DFT (r2SCAN) gives the magnesium–germanium complex (MgC–GeC) in cubic diamond (carbon) (μ_tot(q = 0) = 0 μB, μ_tot(q = -1) = 1 μB) (remark: it has rearranged away from the named sites; this method missed its lab check) a transition level above valence band (0/-1) of 3.89 eV and a transition level below conduction band (0/-1) of 0.47 eV.

hybrid DFT (HSE06) gives a bismuth dopant on a gallium site (BiGa) in gallium phosphide (GaP) (remark: spin-orbit coupling matters here, and is left out) a transition level above valence band (+2/+1) of 0.51 eV, a transition level below conduction band (+2/+1) of 1.75 eV, a transition level above valence band (+1/0) of 1.03 eV and a transition level below conduction band (+1/0) of 1.23 eV.

rev-vdW-DF2 predicts that Au on Mo's site in free-standing monolayer 2H-MoS2 (remark: such values missed their lab check) has a transition level above valence band (+2/+1) of -0.67 eV, a transition level above valence band (+1/0) of 0.43 eV and a transition level below conduction band (+1/0) of 1.30 eV.

HISS predicts that a copper dopant on a silicon site (CuSi) in 3C-silicon carbide [#216] (μ_tot(q = 0) = 3 μB, μ_tot(q = -1) = 2 μB) (remark: the spin is unsure; this method missed its lab check) has a transition level above valence band (0/-1) of 1.64 eV and a transition level below conduction band (0/-1) of 1.11 eV.

HSE06 + a hydrogenic model with r2SCAN's band mass gives a silicon dopant on an arsenic site (SiAs) in ordered AlSb₀.₁₂₅As₀.₈₇₅ [#216] (ordered alloy, Wyckoff position 4b, coordinated by 4 Al at an average distance of 2.48 Å) (remark: not checked against measurements) a transition level above valence band (0/-1) of 0.08 eV and a transition level below conduction band (0/-1) of 1.58 eV.

DFT (r2SCAN) predicts that the tantalum–gallium complex (TaHf–GaHf) in ordered Hf₀.₅Zr₀.₅O₂ [#7] (ordered phase of the alloy, minimum-energy defect configuration at each q) (remark: not checked against measurements) has a transition level above valence band (0/-1) of 4.20 eV, a pressure coefficient of the transition level's height above the valence band (0/-1) of 16 meV/GPa and a pressure coefficient of the transition level's depth below the conduction band (0/-1) of -3 meV/GPa.

hybrid DFT (HSE06) gives a nitrogen interstitial (Nᵢ) in cristobalite-like germanium diselenide [#122] (remark: a lower state may be missing; the host's gap may be too narrow; this method missed its lab check) a transition level above valence band (+1/0) of 0.91 eV, a transition level below conduction band (+1/0) of 1.53 eV, a transition level above valence band (0/-1) of 1.43 eV and a transition level below conduction band (0/-1) of 1.02 eV.

HISS gives a fluorine interstitial (Fᵢ) in alpha-quartz silica [#154] (μ_tot(q = 0) = 1 μB, μ_tot(q = -1) = 0 μB) (remark: this method missed its lab check) a transition level above valence band (0/-1) of 2.72 eV and a transition level below conduction band (0/-1) of 6.25 eV.

hybrid DFT (HSE06) predicts that the hydrogen–indium complex (Hᵢ–In_Hf) in monoclinic hafnium oxide [#14] (μ_tot(q = +1) = 1 μB, μ_tot(q = 0) = 0 μB) (remark: the host itself traps this carrier about as well) has a transition level above valence band (+1/0) of 0.40 eV and a transition level below conduction band (+1/0) of 5.32 eV.

hybrid DFT (HSE06) predicts that interstitial N in zinc-blende InP [F-43m] (remark: a lower state may be missing; this method missed its lab check) has a transition level above valence band (+1/0) of 0.47 eV.

hybrid DFT (HSE06) gives the vacancy–calcium complex (VN–CaAl) in aluminum nitride (AlN) (μ_tot(q = 0) = 0 μB, μ_tot(q = -1) = 1 μB) a transition level above valence band (0/-1) of 4.60 eV and a transition level below conduction band (0/-1) of 0.99 eV.

r2SCAN+rVV10 with HSE06 band edges predicts that an iron interstitial (Feᵢ) in trigonal tellurium [#152] (remark: an unsure finite-size correction; a lower state may be missing; spin-orbit coupling matters here, and is left out; less sure for a partly filled d or f shell; a charge may not be stable; this method missed its lab check) has a transition level above valence band (+2/+1) of 0.08 eV and a transition level below conduction band (+2/+1) of 0.53 eV.

DD-RSH-CAM predicts that interstitial Si in GaAl3P4 [P-43m] (an ordered alloy) (remark: a lower state may be missing; a charge may not be stable; this method missed its lab check) has a transition level above valence band (+2/+1) of 1.38 eV, a transition level below conduction band (+2/+1) of 1.09 eV, a transition level above valence band (+1/0) of 1.45 eV, a transition level below conduction band (+1/0) of 1.02 eV, a transition level above valence band (0/-1) of 2.34 eV and a transition level below conduction band (0/-1) of 0.12 eV.

DD-r2SCAN gives a chromium dopant on a titanium site (CrTi) in anatase titanium dioxide (μ_tot(q = +2) = 2 μB, μ_tot(q = +1) = 1 μB) (remark: the same atoms are lower as another defect; the spin is unsure; the host itself traps this carrier about as well) a transition level above valence band (+2/+1) of 0.92 eV and a transition level below conduction band (+2/+1) of 3.05 eV.

r2SCAN+rVV10 + spin-orbit coupling gives free-standing 1T-HfS₂ ML with NO in place of one S atom (remark: such values missed their lab check) a transition level above valence band (0/-1) of 0.25 eV, a transition level below conduction band (0/-1) of 1.31 eV and a transition level relative to the vacuum level (0/-1) of -6.39 eV.

DD-RSH-CAM gives a fluorine dopant on a phosphorus site (FP) in ordered In₀.₅Al₀.₅P [#115] a transition level above valence band (+2/0) of 0.74 eV and a transition level below conduction band (+2/0) of 1.63 eV.